We ran r²SCAN+rVV10 shifted to the HSE06 gap on orthorhombic C₈H₉IO₂ (space group Cmc2₁) and found that its refractive index n_a at 589 nm is 1.89, its index of refraction for b-polarized light (589 nm) is 1.79 and its refractive index for 589 nm light polarised parallel to the c-axis is 1.78.
We ran r2SCAN meta-GGA on tetragonal BeBaAsH (space group P4/nmm) and found that its modulus of rigidity (G) is 34.0 GPa, its elastic modulus (E) is 83.9 GPa, its Poisson coefficient is 0.23, its density is 4.77 g/cm³, its incompressibility K is 52.5 GPa and its A_U is 0.23.
We ran r2SCAN meta-GGA on monoclinic LaUO₂CN₂ (space group Cm) and found that its average electron effective mass is 1.90 m₀.
We ran r2SCAN meta-GGA on rhombohedral Rb₂PbC₂O₆ (space group R3̄m) and found that its average Bader volume per Rb atom is 24.4 Å^3, its average Bader volume per Pb atom is 22.8 Å^3, its average Bader volume per C atom is 3.6 Å^3 and its average Bader volume per O atom is 16.4 Å^3.
We ran r2SCAN meta-GGA on tetragonal RuCo₂Hf₃ (space group P4/mmm) and found that its real dielectric function ε_1(633 nm) is 8.6 and its dielectric loss factor ε″ at 633 nm wavelength is 16.
When SrCo2(PO4)2 (space group P-1) is calculated with r²SCAN+U, the modulus of rigidity (G) is 41.0 GPa, the elastic modulus (E) is 106 GPa, the Poisson coefficient is 0.30, the density is 4.26 g/cm³, the incompressibility K is 82.5 GPa and the A_U is 0.71.
We ran r²SCAN+rVV10 on rhombohedral SbS₂₄I₃ (space group R3m) and found that its principal component of the electric field gradient at the antimony site is -17.2 ×10²¹ V/m², its EFG asymmetry parameter η at the Sb site is 0.00, its abs(C_Q) for Sb is 226 MHz, its highest NQR transition frequency for Sb is 67.7 MHz, its principal component of the electric field gradient at the iodine site is 69.2 ×10²¹ V/m² and its EFG asymmetry parameter η at the I site is 0.05.
When Ta5Nb4Fe (space group P4/mmm) is calculated with r2SCAN meta-GGA, the bulk modulus is 187 GPa.
We ran r2SCAN meta-GGA on V2Pd2Pt (space group Cmmm) and found that its theoretical electronic band gap is 0.00 eV.
When tetragonal Ni₂CoScC (space group P4/mmm) is calculated with r2SCAN meta-GGA, the unscreened Drude ħω_p is 2.94 eV, the lowest plasmon energy ħω_pl is 10.63 eV, the α_s (opaque sample) is 52 %, the luminous transmittance of a 10 nm thick film is 30 %, the bandwidth of hyperbolic dispersion is 0.00 eV and the average interband contribution to Im(ε) in the 800–2500 nm range is 22.
When Pr2Pd2O5 (space group P42/m) is calculated with r2SCAN meta-GGA, the 5d-projected electron count per Pr site in the occupied bands is 1.3, the centre of gravity of the occupied Pr 5d states with respect to the top of the valence band is -3.37 eV, the 4d-projected electron count per Pd site in the occupied bands is 8.6, the centre of gravity of the occupied Pd 4d states with respect to the top of the valence band is -2.28 eV, the 2p-projected electron count per O site in the occupied bands is 4.9 and the centre of gravity of the occupied O 2p states with respect to the top of the valence band is -3.21 eV.
When tetragonal AlSrBa (space group I4mm) is calculated with r2SCAN meta-GGA, the magnetization M is 0.11 μB per atom.
We ran r2SCAN meta-GGA on tetragonal Al₄Cu₃Rh (space group P4/mmm) and found that its formation enthalpy is -0.44 eV/atom.
When monoclinic Al₅NbZr₆ (space group P2/m) is calculated with r2SCAN meta-GGA, the average Bader volume per Zr atom is 17.6 Å^3, the average Bader volume per Nb atom is 22.5 Å^3 and the average Bader volume per Al atom is 21.1 Å^3.
When orthorhombic Al₂AgBa (space group Cmcm) is calculated with r2SCAN meta-GGA, the 5p-projected electron count per Ba site in the occupied bands is 6.0, the mean energy of the filled barium 5p states measured from the Fermi level is -14.01 eV, the 4d-projected electron count per Ag site in the occupied bands is 9.7, the mean energy of the filled silver 4d states measured from the Fermi level is -5.82 eV, the 3p-projected electron count per Al site in the occupied bands is 2.6 and the mean energy of the filled aluminum 3p states measured from the Fermi level is -2.46 eV.
We ran r²SCAN+rVV10 on tetragonal PuNaCl₄ (space group P4/mmm) and found that its formation enthalpy is -2.35 eV/atom.
When monoclinic HfScY₂P₄ (space group P2/m) is calculated with r2SCAN meta-GGA, the reflectance at a wavelength of 450 nm is 40 %, the reflectance at a wavelength of 550 nm is 38 %, the reflectance at a wavelength of 633 nm is 34 % and the reflectance at a wavelength of 650 nm is 33 %.
When tetragonal NiMgO₂ (space group I4₁/amd) is calculated with HSE06 hybrid DFT, the theoretical electronic band gap is 5.00 eV.
We ran r²SCAN+rVV10 on monoclinic C₂₀H₁₄N₂O₂ (space group P2₁/c) and found that its H–O nearest-neighbor distance is 0.98 Å, its C–H nearest-neighbor distance is 1.08 Å, its C–N nearest-neighbor distance is 1.33 Å, its shortest C–C distance is 1.34 Å and its C–O nearest-neighbor distance is 1.35 Å.
When cubic CoCu₂O₄ (space group Fd3̄m) is calculated with r²SCAN+U, the magnetization M is 0.14 μB per atom.
We ran r²SCAN+rVV10 on monoclinic In₂SBr (space group C2/m) and found that its m_dh* is 3.0 m₀, its N_v at room temperature is 1.3e+20 cm⁻³ and its VB1–VB2 splitting is 0.90 eV.
When monoclinic Ti₂Mn₃Co₃O₁₆ (space group Cm) is calculated with r²SCAN+U, the magnetization M is 0.00 μB per atom.
When trigonal SnBi₄S₇ (space group P3̄m1) is calculated with r²SCAN+rVV10 shifted to the HSE06 gap, the n_∞ is 3.74, the optical dielectric constant is 14.0, the index of refraction n for 589 nm light is 4.50, the long-wavelength birefringence is 0.205, the double refraction for 589 nm light is 0.812 and the direct absorption onset at α = 1 μm⁻¹ is 1.44 eV.
When monoclinic CrPTeS₃ (space group C2/m) is calculated with r²SCAN+rVV10, the elastic stiffness C11 is 100 GPa, the elastic stiffness C12 is 29.1 GPa, the elastic stiffness C13 is 9.7 GPa, the elastic stiffness C22 is 64.0 GPa, the elastic stiffness C23 is 13.0 GPa and the elastic stiffness C33 is 24.4 GPa.